Simulation summary

## N₂H₄ on (111)-oriented rhodium with a preadsorbed MeCp density of 1.9 × 10¹⁴ cm⁻², 1.57 nm² cell
r2SCAN+rVV10//rev-vdW-DF2 results
remark: the same calculation in rev-vdW-DF2 missed its lab check on clean surfaces; the slab's lower magnetic state isn't used
adsorption energy E_ads (negative = bound): -1.30 eV